Simulation summary

Co3PtPd2 [P3m1]
functional: r²SCAN
DOS within ~0.4 eV of E<sub>F</sub>: 0.924 states/eV per atom
DOS spin polarization near E<sub>F</sub>: -65.85 %
highest spin moment of any atom: 2.153 μB

Ru3PtGa4 [R-3m], neutral Ga vacancy (8-fold site), 32-atom cell
functional: r2SCAN+SOC
remark: doubtful: the average over energy may be far from the value at the Fermi level itself, and can even change the other way
DOS within ~0.4 eV of E<sub>F</sub>: 0.582 states/eV per atom

cubic perovskite BaNbO<sub>3</sub>, Ge<sub>Nb</sub> defect, on 1 of 8 sublattice sites
functional: r2SCAN+SOC
remark: doubtful
DOS within ~0.4 eV of E<sub>F</sub>: 0.269 states/eV per atom

TaNbN [Cm, No. 8], S<sub>N</sub> defect (site 2 of 2), x_S = 11.1%
functional: LAK
DOS within ~0.4 eV of E<sub>F</sub>: 0.452 states/eV per atom